Calculated properties

When a Ti2GaC MAX phase(10-10) slab [P6_3/mmc] (7.9 Å thick film) is calculated with PBEsol, the calculated bandgap is 0.00 eV.